| crystal | space group | system | method | remark | theoretical bandgap [eV] | measured |
|---|---|---|---|---|---|---|
| FePdNi3 | P-1 | (100) surface, 8.2 Å film | r²SCAN | - | 0.00 | - |
| In5N2P2Sb(100) surface | No. 119 | 5.9 Å film | HISS | - | 0.00 | - |
| Ca5Mg4Y(101) surface | No. 123 | 11.4 Å film | HSE06 | - | 0.00 | - |
| RaSb2O6 | P-31m | - | HSEsol | - | 4.59 | - |
| AsBa2HgSb(100) surface | No. 11 | 15.3 Å film | HSE12s | - | 0.82 | - |
| Se3TaTl(001) surface | No. 62 | 22.1 Å film | HISS | - | 1.16 | - |
| RhS2Te | No. 166 | - | r2SCAN+D3(BJ)-ATM+SOC | - | 0.00 | - |
| AsCuGa2Te2(100) surface | No. 119 | 4.2 Å film | PBEsol | - | 0.27 | - |
| CoGePr | No. 129 | - | PBEsol+SOC | - | 0.00 | - |
| CsMgTe2Tl | No. 12 | - | AM05 | - | 1.57 | - |
| NbPRu | No. 62 | - | r2SCAN+D3(BJ)-ATM | - | 0.00 | - |
| Al4Cr | - | (101)-oriented slab, about 12 Å thick ({215} on the underlying tetragonal axes), with In for the outermost Al | HSEsol | - | 0.00 | - |
| AuCuIn2Sn4 | No. 10 | - | PBEsol | - | 0.00 | - |
| HKSn(010) surface | No. 11 | 11.4 Å film | sX-LDA | - | 0.41 | - |
| Pb3TeO4I2 | Amm2 | (010) surface, 11.4 Å film | SCAN+rVV10 | - | 2.29 | - |
| Ag7Al3(110) surface | No. 25 | 7.1 Å film | HSE06 | - | 0.00 | - |
| ZrNb2CrC4 | R3m | (11-20) surface, 7.9 Å film | r²SCAN | doubtful | 0.00 | - |
| TiV5(100) surface | No. 65 | 6.4 Å film | r2SCAN+D3(BJ) | - | 0.00 | - |
| Zr3N4 | R-3m | (11-20) surface, 8.5 Å film | HISS | - | 2.18 | bulk Zr3N4 (cubic Th3P4 type, I-43d): band gap 1.6 eV (direct; spectroscopy combined with theory, soft X-ray spectroscopy) |
| Au7Cd3 | No. 12 | - | N12 | - | 0.00 | - |
| CN2Nb3(110) surface | No. 4 | 8.8 Å film | HSE06 | - | 0.00 | - |
| Mo2Nb3Si4V | No. 38 | - | r2SCAN-L | - | 0.00 | - |
| CdCu2GeS2Se2 | No. 42 | - | PBEsol+D3 | - | 0.21 | - |
| Al2InN5Sc2(010) surface | No. 44 | 4.4 Å film | HSE12 | - | 3.03 | - |